Computed values

compound; symmetry; method; remark; hole conductivity effective mass (directional harmonic mean) [m0]
Hg2In3GaSe8; C2; DFT-PBE; -; 0.246
NbTaHfSrO₈; #8; DFT-PBE; doubtful; 3.659